Calculated properties

HSE06 gives Cs2AgAuCl5F (#42) a lattice constant a of 10.56 Å, a lattice constant b of 11.51 Å, a lattice constant c of 10.03 Å, a density of 4.177 g/cm³ and a mean distance to the nearest neighbour of 2.521 Å.

r2SCAN predicts that Mg4CuPdGe2 (#187) (uniaxial strain ∥ [1-100]: -1%) has a lattice constant a of 4.308 Å, a lattice constant c of 8.706 Å, a density of 4.855 g/cm³, a mean distance to the nearest neighbour of 2.673 Å, a shortest distance from Pd to its first shell of neighbours of 2.489 Å and a longest distance from Pd to its first shell of neighbours of 2.502 Å.

PBEsol gives LaSm3N4 (#221) a lattice constant a of 5.050 Å, a density of 8.329 g/cm³, a mean distance to the nearest neighbour of 2.525 Å, a shortest distance from Sm to its first shell of neighbours of 2.525 Å and a longest distance from Sm to its first shell of neighbours of 2.525 Å.

r2SCAN gives Hf2TiCrN4 (#65) (remark: doubtful) a lattice constant a of 6.208 Å, a lattice constant b of 8.750 Å, a lattice constant c of 3.119 Å, a density of 10.05 g/cm³ and a mean distance to the nearest neighbour of 2.174 Å.

HSE06 gives KNaBeGeCl6 (#146) a lattice constant a of 6.815 Å, a lattice constant c of 21.95 Å, a density of 2.011 g/cm³, a mean distance to the nearest neighbour of 2.312 Å, a shortest distance from Na to its first shell of neighbours of 2.868 Å and a longest distance from Na to its first shell of neighbours of 2.941 Å.

r2SCAN+rVV10 gives Sn2H2Cl4 (#14) (P = 1.5 GPa) a lattice constant a of 7.390 Å, a lattice constant b of 5.971 Å, a lattice constant c of 8.371 Å, a density of 3.586 g/cm³, a mean distance to the nearest neighbour of 2.019 Å and a shortest distance from H to its first shell of neighbours of 1.694 Å.

HSE06+D3 predicts that WSeS (#12) (C2/m ordering, 65% unlike pairs) has a lattice constant a of 26.43 Å, a lattice constant b of 3.204 Å, a lattice constant c of 5.535 Å, a density of 8.513 g/cm³, a mean distance to the nearest neighbour of 2.429 Å and a β of the conventional cell of 100.9 °.

HSE06 gives cubic Rb2KYF6 a lattice constant a of 9.393 Å, a density of 3.309 g/cm³ and a mean distance to the nearest neighbour of 2.429 Å.